Calculated properties

Task: estimate the r2SCAN meta-GGA result for HfSi2 (No. 63) (C49 phase (c < a < b setting), (010)[001] shear, remaining stress components relaxed to zero).
Answer: true shear stress at a shear strain of 1.4% 1.58 GPa, true shear stress at a shear strain of 3.5% 3.94 GPa, true shear stress at a shear strain of 7% 7.82 GPa, true shear stress at a shear strain of 10.5% 11.4 GPa, true shear stress at a shear strain of 14% 14.3 GPa and true shear stress at a shear strain of 17.5% 15.5 GPa

Q: What does a mean-field microkinetic model on r²SCAN+rVV10//rev-vdW-DF2 (worse than guessing on published processes) give for (MeCp)Ir(COD)-based thermal ALD of Ir on the Ir(100) substrate with H2 as the counter-reactant (doses: 10 Pa for 2 s then 100 Pa for 10 s, with 5 s purges, cod: 1,5-cyclooctadiene) (remark: this model missed its lab check; the model has no sink for the precursor's carbon, so any that stays limits growth; self-limited growth)?
A: The net areal density of Ir atoms added per cycle at 300 °C is 0.54 atoms/nm² and the net areal density of Ir atoms added per cycle at 400 °C is 0.83 atoms/nm².

Q: What does DFT (PBEsol) give for Mn substituting for Si at the Σ3 (112)[1-10] symmetric tilt grain boundary in fluorite CoSi2 (0.96 solute atoms per nm²)?
A: The manganese solute magnetic moment is 2.63 Bohr magnetons.

Q: What does rev-vdW-DF2 give for CH3 adsorbed on Mo(110) precovered with 5.3 Cl per nm² (1.12 nm² cell) (remark: the layer rearranges into a higher form than its reference, and a lower one may exist)?
A: The net charge of the adsorbed species by Bader analysis is -0.49 e, the adsorption-induced work function change is -0.15 eV and the ω_max of the adsorbate (harmonic) is 2941 1/cm.